DFT results

monoclinic Be7SiN6 (Cm) by r²SCAN -> density 2.87 g/cm³, energy above competing phases 36 meV/atom, cohesive energy 5.52 eV/atom